InGaZnO4 in the amorphous phase, O atom (bonded to 2 Ga and 1 Zn; 2.96 Å from the defect) at an O vacancy holding one H (charge +1; as H on metal; the missing O was bonded to 1 In, 2 Ga and 1 Zn; nearest metals Ga at 1.8 Å, Zn at 2.1 Å, In at 2.3 Å, Ga at 2.3 Å and Ga at 3.4 Å) by LAK on r2SCAN geometries (remark: such values missed their lab check; a learned potential made the glass) => ¹⁷O quadrupolar coupling constant C_Q 5.67 MHz